compound, space group, system, method, remark, result
ThTa2O7, No. 12, -, r2SCAN, -, root-mean-square displacement of Th along one axis at 298 K 0.067 Å; root-mean-square displacement of Ta along one axis at 298 K 0.058 Å; root-mean-square displacement of O along one axis at 298 K 0.093 Å
Na3SrB5O10, P-1, -, r2SCAN, -, max. polar LO freq. 1521 cm⁻¹
KSbB2O6, No. 9, -, r2SCAN, signs depend on the cell's orientation, "piezoelectric polarisation per unit strain, e31 0.18 C m⁻²; piezoelectric polarisation per unit strain, e32 -0.19 C m⁻²; piezoelectric polarisation per unit strain, e33 0.28 C m⁻²; piezoelectric polarisation per unit strain, e35 0.16 C m⁻²"
La2O(CN2)2, C2/c, -, r2SCAN, -, average on-site force constant of La 165 N/m; average on-site force constant of C 861 N/m; average on-site force constant of O 121 N/m; average on-site force constant of N 476 N/m
Ca9O2F14, No. 147, T = 300 K, r2SCAN, -, lattice component of thermal conductivity (κl) 2.8 W m-1 K-1; lattice thermal conductivity without isotope scattering 2.8 W m-1 K-1; lattice thermal conductivity including grain-boundary scattering (100 nm grains) 2.3 W m-1 K-1; thermal diffusivity of the lattice 1.1 mm²/s; volumetric heat capacity at constant volume 2.47 MJ/(m³ K); mode-heat-capacity-weighted average anharmonic linewidth as a percentage of frequency 3.7
Y4Ga2O9, No. 14, -, r2SCAN, -, closest Ga–O contact distance 1.81 Å; closest Y–O contact distance 2.19 Å
RbScCr2O8, No. 12, -, r2SCAN, -, centre of the most intense infrared absorption band 849 cm⁻¹; maximum IR mode intensity 3056 km/mol; total integrated IR intensity 10728 km/mol; max. polar LO freq. 1040 cm⁻¹
YScSe3, No. 62, -, r2SCAN, -, Se a-axis RMS displacement at 298 K 0.092 Å; root-mean-square displacement of selenium atoms along b at 298 K 0.111 Å; √⟨u_c²⟩ of Se at 298 K 0.102 Å
CuMg2V2O8, P21/c, at 600 K, r2SCAN, -, lattice component of thermal conductivity (κl) 3.2 W m-1 K-1; lattice thermal conductivity without isotope scattering 3.3 W m-1 K-1; lattice thermal conductivity including grain-boundary scattering (100 nm grains) 2.7 W m-1 K-1; thermal diffusivity of the lattice 0.95 mm²/s; volumetric heat capacity at constant volume 3.42 MJ/(m³ K); mode-heat-capacity-weighted average anharmonic linewidth as a percentage of frequency 3.7
TiVN2, P4/mmm, at 300 K, r2SCAN, -, median mean free path of heat-carrying phonons 190 nm; κ-weighted median phonon speed 5.2 km/s; median relaxation time τ of the heat carriers 32 ps
CdSc2S4 thiospinel, -, electron transport, r2SCAN+SOC, -, "Seebeck coefficient (1e+18 cm⁻³ doping, 300 K) -344 μV/K; Seebeck coefficient (1e+19 cm⁻³ doping, 300 K) -162 μV/K; Seebeck coefficient (1e+20 cm⁻³ doping, 300 K) -48 μV/K"
Ag3NbSe4, No. 215, -, r2SCAN+rVV10, -, highest phonon frequency ω_max 289 cm⁻¹; maximum longitudinal phonon frequency at the Gamma point 286 cm⁻¹; first moment of the normalized phonon density of states 139 cm⁻¹; Debye temperature ΘD based on the mean phonon frequency ⟨ω⟩ 267 K; widest phononic band gap 52 cm⁻¹; ZPE 25.9 meV atom⁻¹